A neutral Ni-on-Ti antisite in TiRh2Ni [P4/mmm] (32-atom cell) was studied in r²SCAN, where its average displacement of first-nearest-neighbor atoms away from the defect site equals -0.031 Å and its maximum host-atom displacement equals 0.033 Å.
Within r²SCAN, a neutral palladium-site vacancy (V_Pd) (site 2 of 2) in Pd6InSb [No. 123] (32-atom simulation cell) is found to have an average displacement of first-nearest-neighbor atoms away from the defect site of -0.035 Å and a maximum host-atom displacement of 0.123 Å.
Within r²SCAN, a neutral Bi-on-In antisite in MgInBi [F-43m] (24-atom cell) is found to have an average displacement of first-nearest-neighbor atoms away from the defect site of 0.023 Å and a maximum host-atom displacement of 0.023 Å.
A neutral zirconium-on-scandium antisite (Zr_Sc) in ScZrSi [No. 129] (24-atom simulation cell) was studied in r²SCAN, where its average displacement of first-nearest-neighbor atoms away from the defect site equals -0.028 Å and its maximum host-atom displacement equals 0.030 Å.
A neutral selenium-site vacancy (V_Se) (site 2 of 2) in zirconium diselenide [No. 194] (36-atom simulation cell) was studied in r2SCAN+D3(BJ), where its average displacement of first-nearest-neighbor atoms away from the defect site equals 0.377 Å and its maximum host-atom displacement equals 1.614 Å.
A neutral gallium-on-zirconium antisite (Ga_Zr) in ordered ZrPtGa0.5Al0.5 [No. 187] (36-atom simulation cell) was studied in r²SCAN, where its average displacement of first-nearest-neighbor atoms away from the defect site equals -0.055 Å and its maximum host-atom displacement equals 0.239 Å.
Within r²SCAN, a neutral selenium-site vacancy (V_Se) (site 1 of 2) in Ba3SSe2 [No. 15] (36-atom simulation cell) is found to have an average displacement of first-nearest-neighbor atoms away from the defect site of 0.081 Å and a maximum host-atom displacement of 0.105 Å.
A neutral niobium-site vacancy (V_Nb) in NbMoSi [No. 62] (24-atom simulation cell) was studied in r²SCAN, where its average displacement of first-nearest-neighbor atoms away from the defect site equals -0.025 Å and its maximum host-atom displacement equals 0.153 Å.
A neutral K-on-Rb antisite (site 1 of 2) in Rb2KTlI4 [P2/m] (32-atom cell) was studied in r²SCAN, where its average displacement of first-nearest-neighbor atoms away from the defect site equals -0.073 Å and its maximum host-atom displacement equals 0.080 Å.
A neutral Ir-on-Ti antisite in TiIr5 [Cmmm] (36-atom cell) was studied in r²SCAN, where its average displacement of first-nearest-neighbor atoms away from the defect site equals -0.001 Å and its maximum host-atom displacement equals 0.044 Å.
A neutral platinum-on-gallium antisite (Pt_Ga) (site 3 of 3) in Y2Pt3CuGa4 [No. 115] (30-atom simulation cell) was studied in r²SCAN, where its average displacement of first-nearest-neighbor atoms away from the defect site equals 0.046 Å and its maximum host-atom displacement equals 0.518 Å.
A neutral ruthenium-site vacancy (V_Ru) (next to 8 Ti) in Ti2Ru3Ga [No. 123] (24-atom simulation cell) was studied in r²SCAN, where its average displacement of first-nearest-neighbor atoms away from the defect site equals 0.000 Å and its maximum host-atom displacement equals 0.042 Å.